Computed values

According to rev-vdW-DF2, 1T-vanadium ditelluride (P3̄m1) (-3% biaxial strain in the (0001) plane) (remark: doubtful) has a magnetocrystalline anisotropy (positive for an easy axis) of -0.149 meV/atom.